monoclinic Sn2Si3C4Ge [Cm], +1% biaxial strain in the (001) plane / SevenNet-l3i5 (machine-learned potential) / energy relative to the unstrained structure 2.454 meV per atom / average in-plane stress (tensile positive) 2.576 GPa